| Formula | Space group | Case | Functional | Remark | Result |
|---|---|---|---|---|---|
| Al5Ga3P7As | R3m, No. 160 | (0001)-plane biaxial strain: -0.75% | PBEsol | - | harmonic average of the effective mass of holes over crystal directions 0.364 mₑ; strain energy 1.434 meV atom⁻¹; avg. in-plane stress (+ = tension) -1.430 GPa |
| L12 Ir3Ta | Pm-3m, No. 221 | - | RPA@r²SCAN | - | E_f -0.7 eV per atom |
| manganese rhodium oxide MnRhO4 | P21, No. 4 | - | PBEsol+DMFT | - | theoretical band gap 0.0 eV |
| TiPd2Ag4 intermetallic | C2/m, No. 12 | under an applied pressure of 10 GPa | r²SCAN | - | DOS near EF (about ±0.2 eV) 0.435 states/eV per atom |
| PbB2ZrO6 | R-3, No. 148 | - | HSE06 | - | E_f -2.6 eV per atom |
| nickel copper zinc selenide NiCuZn2Se4 | I-42m, No. 121 | - | PET-OMat-S (machine-learned potential) | - | atomic volume 22 Å³ per atom |
| InSiO3 | P-31m, No. 162 | -1% uniaxial deformation along [1-100] | PET-OMAD-S (machine-learned potential) | - | atomic volume 13 Å³ per atom |
| potassium scandium hydride K2ScH5 | P4/mmm, No. 123 | - | PBEsol | - | C13 5.33 GPa; C33 63.58 GPa; C44 6.66 GPa; Hill-averaged Poisson ratio 0.251; isotropic aggregate VP 4.446 km/s; shear sound speed (polycrystalline) 2.562 km/s |
| MgSn3S4 | R-3m | - | r²SCAN | - | E_f -0.7 eV per atom |
| cesium gallium telluride CsGaTe2 | Ama2, No. 40 | sheared by +0.75% between the [100] and [001] axes | HLE17 | - | electron effective mass m* 1.15 mₑ |
| TiNi4Au intermetallic | F-43m, No. 216 | under an applied pressure of 5 GPa | r²SCAN | - | theoretical band gap 0.0 eV |
| TiFePd2 | I4/mmm | - | HSEsol | - | magnetic moment 0.7 μB per atom |
| Ir7Pd2 intermetallic | P-31m, No. 162 | - | HSE06 | - | E_f 0.1 eV per atom |
| ZrHf3C2S2 | P-6m2, No. 187 | ordered P-6m2 structure with 20% unlike-atom pairs | r²SCAN-L | doubtful: it includes the strain energy of another functional's geometry | energy per atom referenced to the P3m1 atomic arrangement -0.040 meV atom⁻¹ |
| Mg8SeTe7 | Pmm2, No. 25 | +4.5% uniaxial deformation along [010] | mTASK | - | electron effective mass m* 0.37 mₑ |
| Al3B4P5As2 | Imm2, No. 44 | - | PET-OMAD-S+D3(BJ) (machine-learned potential) | - | atomic volume 15 Å³ per atom |